{"compound": "Ta(110) with 3.3×10¹⁴ F/cm² on its terrace", "system": "etch step *TaOF2 + *F → TaOF3(g) (the Ta is an adatom, and takes F from the terrace), 1.23 nm² surface cell", "method": "r²SCAN+rVV10", "Ta-F separation at the saddle point (bond formed in the reaction) [Å]": 2.50, "Ta-F distance at the transition state, a bond that the reaction breaks, shorter of two [Å]": 2.67, "r‡(Ta-F), longer of two cleaved bonds [Å]": 3.94, "lower bound on the imaginary frequency of the transition state [1/cm]": 171}